Simulation summary

compound	method	remark	result
Al(N(CH3)2)2Cp adsorbed on Al/Cu-terminated θ-CuAl2(101)	rev-vdW-DF2	the surface itself rearranges	change in zero-point energy upon adsorption 0.06 eV; net Bader charge of the adsorbate -0.46 e; adsorption-induced work function shift Δφ for a surface area of 1.88 nm² per adsorbate -0.90 eV; top harmonic vibrational frequency of the adsorbed species 3160 cm^-1
SiCl3F adsorbed on Si-terminated ZrSi2(021) (c < a < b)	rev-vdW-DF2	-	change in zero-point energy upon adsorption 0.02 eV; net Bader charge of the adsorbate -0.06 e; adsorption-induced work function shift Δφ for a surface area of 0.92 nm² per adsorbate 0.10 eV; top harmonic vibrational frequency of the adsorbed species 899 cm^-1